Computed values

[r²SCAN] Ta3InB2 [P63/mmc]: modulus of the boron nuclear quadrupole coupling e²Qq/h = 0.262 MHz, highest-frequency B NQR line = 0.131 MHz
[r²SCAN+rVV10] Cs2Al2Si3S10 [Fdd2]: modulus of the aluminum nuclear quadrupole coupling e²Qq/h = 3.58 MHz, highest-frequency Al NQR line = 1.02 MHz
[r²SCAN] Ni9CuAl2 [P4/mmm]: modulus of the aluminum nuclear quadrupole coupling e²Qq/h = 0.506 MHz, highest-frequency Al NQR line = 0.152 MHz
[r²SCAN+rVV10] Cs₂NaInBi₂ [Ibam, #72]: modulus of the sodium nuclear quadrupole coupling e²Qq/h = 1.73 MHz, highest-frequency Na NQR line = 0.872 MHz, In-site V_zz = 2.24 ×10²¹ V/m², electric field gradient asymmetry η at the indium nucleus = 0.01, modulus of the indium nuclear quadrupole coupling e²Qq/h = 41.8 MHz, highest-frequency In NQR line = 6.97 MHz
[r²SCAN] NiCu₂Zn [I4̄m2, #119]: modulus of the zinc nuclear quadrupole coupling e²Qq/h = 3.29 MHz, highest-frequency Zn NQR line = 0.988 MHz
[r²SCAN+rVV10] C₇H₅CuN₄S [P2₁/c, #14]: modulus of the sulfur nuclear quadrupole coupling e²Qq/h = 36.9 MHz, highest-frequency S NQR line = 19.4 MHz
[r²SCAN] Hf₂ZrIrAu₂Al₃ [Amm2, #38]: modulus of the zirconium nuclear quadrupole coupling e²Qq/h = 20.1 MHz, highest-frequency Zr NQR line = 5.66 MHz
[r²SCAN+U+rVV10] K2MnBr4Cl2 [C2/m]: modulus of the manganese nuclear quadrupole coupling e²Qq/h = 11.2 MHz, highest-frequency Mn NQR line = 3.36 MHz, Br-site V_zz = 40.7 ×10²¹ V/m², electric field gradient asymmetry η at the bromine nucleus = 0.07, modulus of the bromine nuclear quadrupole coupling e²Qq/h = 304 MHz, highest-frequency Br NQR line = 152 MHz
[r²SCAN] Mg4In2Ga [Immm]: modulus of the gallium nuclear quadrupole coupling e²Qq/h = 34.0 MHz, highest-frequency Ga NQR line = 17.5 MHz
[r²SCAN] Mg₂Pd₈In [C2/m, #12]: modulus of the indium nuclear quadrupole coupling e²Qq/h = 60.8 MHz, highest-frequency In NQR line = 9.33 MHz
[r²SCAN+rVV10] MnGaCr₂Te₆ [R3, #146]: modulus of the gallium nuclear quadrupole coupling e²Qq/h = 7.53 MHz, highest-frequency Ga NQR line = 3.76 MHz
[r²SCAN] SrLaRhO₄ [I4mm, #107]: modulus of the lanthanum nuclear quadrupole coupling e²Qq/h = 56.8 MHz, highest-frequency La NQR line = 12.2 MHz, Rh-site V_zz = 2.01 ×10²¹ V/m², electric field gradient asymmetry η at the rhodium nucleus = 0.00